{"formula": "Ba2ZnSb2", "sg": "Ibam, No. 72", "xc": "r²SCAN+rVV10", "calculated smallest direct gap including spin–orbit coupling (SOC) [eV]": 0.55}
{"formula": "KSb2F7", "sg": "P21/c", "xc": "r²SCAN+rVV10", "calculated smallest direct gap including spin–orbit coupling (SOC) [eV]": 4.63}
{"formula": "PbSF", "sg": "Cmce, No. 64", "xc": "r²SCAN+rVV10", "calculated smallest direct gap including spin–orbit coupling (SOC) [eV]": 1.47}
{"formula": "TlAg2AuBr8", "sg": "P-1, No. 2", "xc": "r²SCAN+rVV10", "calculated smallest direct gap including spin–orbit coupling (SOC) [eV]": 1.06}
{"formula": "Ca2MgBi2", "sg": "Cmc21", "xc": "r²SCAN+rVV10", "calculated smallest direct gap including spin–orbit coupling (SOC) [eV]": 0.57}
{"formula": "RaSrO2", "sg": "R-3m, No. 166", "xc": "r2SCAN", "calculated smallest direct gap including spin–orbit coupling (SOC) [eV]": 2.80}
{"formula": "C6H5IN2O2", "sg": "P-1, No. 2", "xc": "r²SCAN+rVV10", "calculated smallest direct gap including spin–orbit coupling (SOC) [eV]": 2.00}
{"formula": "Au2InGaO6", "sg": "C2/c", "xc": "r2SCAN", "calculated smallest direct gap including spin–orbit coupling (SOC) [eV]": 1.47}
{"formula": "Cs2CdSnTe4", "sg": "I-42m, No. 121", "xc": "r²SCAN+rVV10", "calculated smallest direct gap including spin–orbit coupling (SOC) [eV]": 1.56}
{"formula": "KMgScTe3", "sg": "P21/m, No. 11", "xc": "r²SCAN+rVV10", "calculated smallest direct gap including spin–orbit coupling (SOC) [eV]": 1.23}
{"formula": "CsAuP", "sg": "Cmce, No. 64", "xc": "r²SCAN+rVV10", "calculated smallest direct gap including spin–orbit coupling (SOC) [eV]": 1.45}
{"formula": "Pb3TeO4I2", "sg": "Amm2, No. 38", "xc": "r2SCAN", "calculated smallest direct gap including spin–orbit coupling (SOC) [eV]": 1.99}
{"formula": "K3TlIn2Cl6", "sg": "C2/m", "xc": "r²SCAN+rVV10", "calculated smallest direct gap including spin–orbit coupling (SOC) [eV]": 3.27}
{"formula": "Na3Li2SbO5", "sg": "C2/m", "xc": "r2SCAN", "calculated smallest direct gap including spin–orbit coupling (SOC) [eV]": 3.27}
{"formula": "K2PbP2O7", "sg": "P-1, No. 2", "xc": "r2SCAN", "calculated smallest direct gap including spin–orbit coupling (SOC) [eV]": 4.43}
{"formula": "ThNbN3", "sg": "Cmcm, No. 63", "xc": "r2SCAN", "calculated smallest direct gap including spin–orbit coupling (SOC) [eV]": 1.38}